Q: What does LAK on r2SCAN geometries give for an O atom (bonded to 3 In and 1 Ga at 1.86 to 2.39 Å) in amorphous In-Ga oxide (In:Ga = 2:1) (defect-free, quenched sample 8) (remark: such values missed their lab check; a learned potential made the glass)?
A: The nuclear quadrupole coupling constant C_Q of ¹⁷O is 3.54 MHz.

Task: estimate the HSE06 on r2SCAN geometries result for an O atom (bonded to 1 Ga and 3 Zn; 3.56 Å from the defect) at an O vacancy with one H 4.0 Å away (charge -1; as H on metal; the missing O was bonded to 1 Ga and 2 Zn; the metals nearest to the vacant site are Zn at 1.4 Å, Zn at 1.7 Å, Ga at 2.1 Å, Ga at 3.1 Å and Zn at 3.2 Å) in amorphous Ga-Zn oxide (Ga:Zn = 1:2) (remark: such values missed their lab check; a learned potential made the glass; metals trap two of the electrons, and in HSE06 such forms are almost never as stable as charge +1).
Answer: nuclear quadrupole coupling constant C_Q of ¹⁷O 2.88 MHz